First-principles data

crystal  symmetry  case  theory  remark  surface energy γ [J m-2]
Pd<sub>4</sub>CaAs<sub>2</sub>  No. 136  (211) slab  r2SCAN  -  1.01
ZnAlON  Pna21  (120) surface  r2SCAN  -  1.65
In<sub>3</sub>Ni<sub>4</sub>YO<sub>14</sub>  No. 166  (10-11) slab, without spin polarization  r2SCAN+U  may be polar  1.54
MoB<sub>2</sub>S<sub>4</sub>  No. 187  (11-22) slab  r2SCAN+rVV10  -  1.42
rhombohedral perovskite potassium metaniobate  -  (12-32) slab  r2SCAN  -  0.99
Nd<sub>6</sub>Sr<sub>21</sub>O<sub>26</sub>  No. 139  (103) slab  r2SCAN  -  0.73
Cu2SiC2O2F6  P-3  (01-12) surface  r2SCAN+U+rVV10  perhaps lowered by a distortion  0.09
IrW<sub>2</sub>N  No. 187  (0001) slab  r2SCAN  -  2.33